Within PET-MAD-S 1.6 (machine-learned potential), a neutral Zr vacancy in Al4Zr2C5 in R-3m (33-atom cell, from the pure elements) is found to have an E_f of 8.6 eV.

A (110) film of CuSn4 (about 8 Å thick, with Au for the outermost Sn) was studied in DFT (PBEsol) (remark: doubtful), where its D(E) averaged from about 0.2 eV below to about 0.2 eV above E_F equals 0.433 states/eV per atom.